1. H2 adsorbed on Al-terminated γ-TiAl(110) precovered with 4.4 N(CH3)2 per nm², in-plane cell area 1.37 nm²: rev-vdW-DF2 H–H bond distance in the adsorbate 0.75 Å